Computed values

According to r2SCAN+rVV10, Re_4 cluster on the clean ZrN(100) surface (lowest flat-lying form) has a shortest intracluster Re–Re distance of 2.40 Å, a shortest distance to a surface N atom of 2.04 Å, a Bader charge transfer from the cluster to the support (positive when the cluster loses electrons) of -0.94 e, a net Hirshfeld spin moment of the cluster of 0.0 μB and a metal–support adhesion energy of the whole cluster, with the free cluster held in its adsorbed shape (positive if bound) of 11.88 eV.
According to DFT (PBEsol), Re_6 cluster adsorbed on Ti(0001) (lowest heaped or upright form) (remark: the program warned about an electronic state; the slab's magnetism may be an artefact) has a shortest intracluster Re–Re distance of 2.46 Å, a shortest distance to a surface Ti atom of 2.36 Å, a net Hirshfeld spin moment of the cluster of 0.0 μB and a metal–support adhesion energy of the whole cluster, with the free cluster held in its adsorbed shape (positive if bound) of 25.33 eV.
According to r2SCAN+rVV10, Re_4 cluster on the clean GaN(10-10) surface (lowest flat-lying form) has a shortest intracluster Re–Re distance of 2.33 Å, a shortest distance to a surface N atom of 1.88 Å, a Bader charge transfer from the cluster to the support (positive when the cluster loses electrons) of 0.71 e, a net Hirshfeld spin moment of the cluster of 0.1 μB and a metal–support adhesion energy of the whole cluster, with the free cluster held in its adsorbed shape (positive if bound) of 9.42 eV.